(101̄0) face of β-Si₃N₄ bearing 4.5 NH₂ and 4.5 NH per 100 Å², reaction N-H* + WF6 → N-WF5* + HF (first ligand exchange), 1.32 nm² supercell | RPBE//r²SCAN+rVV10 (remark: not checked against measurements; includes a rearrangement of the surface; other bonds change too) | adsorption energy prior to reaction (negative values indicate binding) 0.16 eV
α-cristobalite SiO₂(101) surface with 4.9 single silanol groups per nm², band of the Si-O stretch of OH bonded to Hf and Si (one mode per cell) at the reacting site before the step O-HfCl3* + HCOOH → O-HfCl2(O2CH)* + HCl (earlier: HfCl4 binds at O-H and loses Cl as HCl), cell area 1.6 nm² | GGA-PBEsol | mean length of the bonds involved in the stretch 1.685 angstrom
Rh(C2H4)Cp adsorbed on Rh(100) | rev-vdW-DF2 (remark: this method missed its lab check; a bond is so stretched that an adsorbate may be little more than its pieces; a pose with a barely broken bond is lower; some starts fell apart, so it may be short-lived) | formation energy (reference species: Rh(s), CH₄(g), H₂(g)) 5.10 eV
fluorinated monoclinic HfO₂(1̄11) surface at a F coverage of 18.3 nm⁻², reaction Hf(CF3COO)3* + F* + CF3COOH(g) → Hf(CF3COO)4* + HF(g) at a top Hf atom (originally bonded to 6 F; already out on the surface, 6.3 Å from its lattice site), for a reconstructed variant of the surface, lateral cell area 1.31 nm² | HSE06-D3(BJ)//r²SCAN+rVV10 (remark: not checked against measurements; crowded by its periodic images; includes a rearrangement of the surface; the surface has many rebuilt forms, and lower ones may exist; the surface is metastable, as it has a lower form) | reaction energy of the ligand's uptake -0.36 eV
clean Al(111), ordered monolayer of the carboxylic acid C13H23F3O2 (R-COOH → RCOO* + ½ H2, R = 12,12,12-trifluorododecyl), surface density 4.15 molecules per nm², 2 in each cell | rev-vdW-DF2 (remark: this kind of calculation missed its lab check; such tilts were far too large) | mean chain tilt from the substrate normal 41.5 deg
zinc-blende ZnS (space group F4̄3m, #216), Re_Zn center | r²SCAN with HSE06 band edges (remark: a further charge may be stable) | lower limit of the stable charge states -1 e
clean Ni(111), C atom (in C6H5CoO; bonded to H, 2 C and Co; one of 5 alike) of the adsorbed product of the step CoCp(CO)2 → Co(C5H5)(CO)* + CO*, 1.20 nm⁻² coverage | PBEsol ΔSCF on r²SCAN+rVV10 geometries (remark: its lab check passed, but had no case like this; the product may have lower forms) | C 1s BE (vs. EF, one-point calibration to experiment) 284.11 eV
bare monoclinic-phase ZrO₂ (1̄11) substrate, C atom (in C9H21O3Ti; bonded to 3 H and C; one of 6 alike) of reacted Ti(OiPr)4 (split into C9H21O3Ti (on O and Zr) and C3H7O (on Zr)), 0.56 nm⁻² coverage | PBEsol ΔSCF on r²SCAN+rVV10 geometries (remark: its lab check passed, but had no case like this; other products may be lower) | EB(C 1s) (adsorbate-free surface E_vac = 0, calibrated to one experimental line) 290.02 eV